DFT results

sapphire (Al₂O₃), V(O)–C(O) center, charge -1, spin 1/2, about C1 symmetry, nucleus: Al with 5 O at 1.85 to 1.99 Å, 3.27 Å from the atom with the most spin by HSE06 → quadrupole coupling eQVzz/h of ²⁷Al 6.15 MHz, field-gradient asymmetry η 0.23, net spin on the atom (in its Voronoi cell) 0.187 electrons, net s spin on the atom (in its PAW sphere) 0.022 electrons, net p spin on the atom (in its PAW sphere) 0.027 electrons, net d spin on the atom (in its PAW sphere) 0.007 electrons